DFT results

AlN (amorphous), reaction Al-N + H2S → Al-SH + H-N of one molecule with one Al-N bond, at one 1.81 Å bond picked for a low transition state and for a low product, with the attacked Al bonded to 4 N, and the leaving N to 4 Al at angles of 86°, 109° and 126° to the bond / r2SCAN on r2SCAN+rVV10 geometries (remark: barely checked against measurements; a learned potential made the glass; other bonds change too; probably about 0.2 eV too low, to judge by coupled cluster on molecules; the search is unsure in glasses with a metal; the attacked bond doesn't fully break) / saddle-point energy (isolated molecule + pristine glass taken as zero) 2.30 eV / ΔE‡ relative to the molecule's lowest minimum beside the bond 0.59 eV
low-cristobalite SiO2(101) (single-silanol coverage: 4.9 nm⁻²), band of the symmetric Ru-C stretch of C bonded to O and Ru (one mode per cell) at the reacting site before the step O-Ru(C5H5)(CO)2* + H2O → O-Ru(OH)(CO)2* + CpH (earlier: RuCpEt(CO)2 binds at O-H and loses Et as C2H6), cell area 1.6 nm² / r2SCAN+rVV10 (remark: such values missed their lab check in r2SCAN+rVV10; less sure, as it couples to atoms that were held) / harmonic normal-mode frequency 494 1/cm / ν̃_harm with H replaced by ²H 492 1/cm